Simulation summary

[r²SCAN] Ta2Ru3Zn (P4/mmm, tetragonal), neutral Vac_Ru, 1c position, (x, y, z) = (0.5, 0.5, 0), ruthenium-rich environment: defect formation energy = 1.78 eV
[r²SCAN+rVV10] CsPd2Bi2 (C2/m), neutral Bi vacancy, Bi-rich: E_f (unrelaxed) = 2.17 eV, net magnetic moment change Δμ = 0.0 μB
[r²SCAN with HSE06 band edges] ordered Hf0.75Zr0.25O2 (P1, triclinic), Vac_O, Wyckoff position 1a at (0.34, 0.64, 0.6), chemical potentials most favourable to the defect (remark: further charges may be stable): formation energy ΔEf with the Fermi level at the center of the bandgap = -0.47 eV
[HSE] m-HfO2, La_Hf-Ca_Hf complex (remark: the host may rearrange around Ca_Hf–La_Hf(-1)): metastable transition level ε(1−/2−) measured from the VBM = 2.07 eV, metastable transition level ε(1−/2−) measured down from the CBM = 3.62 eV
[HSE] (110)-oriented Sr5Al2As6 surface (Pbam, orthorhombic), top layer a half-occupied layer of Sr, then Al, from the bulk band edges: electron affinity (EA) = 2.59 eV
[r²SCAN with HSE06 band edges] ErPO4 (I4_1/amd, tetragonal), N_O: PL FWHM (300 K, electron capture, initial charge 0) = 0.76 eV
[r²SCAN] (010)-oriented La2HfVN5 surface (Cmc2_1, orthorhombic), top layer N, then N: E_surf = 1.10 J/m²
[r²SCAN+U] (001)-oriented Ba2LaMoO6 surface (C2/m, monoclinic), top layer a half-occupied layer of La, then O, from the bulk band edges (remark: The ionisation energy lies outside the usual range, so it may be wrong): electron affinity (EA) = 0.48 eV
[r²SCAN] (110)-oriented Al4C2SeS surface (I-4, tetragonal), top layer Al, then CS, from the bulk band edges: electron affinity (EA) = 3.84 eV
[r²SCAN+U] YxGd1−xTiO3 (x = 0.375) (Pnma, orthorhombic), chemically disordered alloy: formation energy per atom = -3.57 eV atom⁻¹
[r²SCAN] HoMoB4 (Pbam, orthorhombic), electron trapped by its own lattice distortion (remark: no self-trapped carrier was found): trapping energy E_trap = 0.00 eV
[r²SCAN with HSE06 band edges] Sr3Ge2B6O16 (P-1, triclinic), B_Ge (remark: further charges may be stable): PL FWHM (300 K, electron capture, initial charge 0) = 0.96 eV
[HSE] zinc-blende GaSb (F-43m), Ga on Sb's site next to Ga on Sb's site (remark: Ga_Sb(0) may not be converged): pair binding energy for p-type limit, EF = Ev (isolated defects minus complex) = -0.01 eV, pair binding energy for neutral defects (isolated defects minus complex) = -0.01 eV
[HSE] (001)-oriented LaY3S6 surface (P2_1/m, monoclinic), top layer S, then YS, from the bulk band edges: ionization energy = 5.54 eV
[r²SCAN] (112)-oriented La2MoO6 surface (I4_1/acd, tetragonal), top layer O, then 2 La: E_surf = 0.70 J/m²
[r²SCAN with HSE06 band edges] Li8Ta2O9 (P-1, triclinic), Ta_Li, 2i site, fractional coordinates 0.29, 0.63, 0.05, growth regime where this defect forms most readily (remark: further charges may be stable): defect formation energy at the valence band maximum (q = +4) = -13.29 eV, defect formation energy at the valence band maximum (q = +3) = -9.65 eV, defect formation energy at the valence band maximum (q = +2) = -5.99 eV, defect formation energy at the valence band maximum (q = +1) = -1.39 eV, defect formation energy at the valence band maximum (q = 0) = 3.18 eV, defect formation energy at the valence band maximum (q = -1) = 8.47 eV
[r²SCAN with HSE06 band edges] ordered AlAs0.5P0.5 (P-4m2, tetragonal), Vac_As, optimal growth conditions for forming the defect (remark: further charges may be stable): formation energy ΔEf with the Fermi level at the center of the bandgap = 2.63 eV
[r²SCAN+rVV10] Sr6Se5S (C2/m), (010) surface, ending in Sr2Se2 over Sr2SeS: out-of-plane displacement of outer strontium atoms (positive away from the slab centre) = -0.16 Å, out-of-plane displacement of outer selenium atoms (positive away from the slab centre) = 0.00 Å
[r²SCAN] (100)-oriented Pd3Pt2Ag surface (P4/mmm, tetragonal), top layer Pd (out of 3 Pd), then PtAg (out of Pt2Ag) and 3 Pd: vacuum work function = 4.85 eV
[r²SCAN with HSE06 band edges] Mg2CdZnO4 (I-42m, tetragonal), Mg_Zn, optimal growth conditions for forming the defect: formation energy ΔEf with the Fermi level at the center of the bandgap = 0.18 eV
[r²SCAN] (10-11)-oriented SrTiO3 surface (R-3c, rhombohedral), top layer a half-occupied layer of SrO, then O: out-of-plane displacement of outer strontium atoms (positive away from the slab centre) = 0.07 Å, out-of-plane displacement of outer oxygen atoms (positive away from the slab centre) = -0.20 Å
[r²SCAN] (001)-oriented Zr2FePdBi2 surface (I-42d, tetragonal), top layer FePd, then Zr2Bi2, from the bulk band edges: electron affinity (EA) = 3.29 eV
[r²SCAN] (210)-oriented Mg2InGa2 surface (P4/mbm, tetragonal), top layer a half-occupied layer of In, then Ga: vacuum work function = 3.92 eV
[r²SCAN] (100)-oriented Ni2SnP surface (Pnma, orthorhombic), top layer Sn, then Ni: vacuum work function = 4.53 eV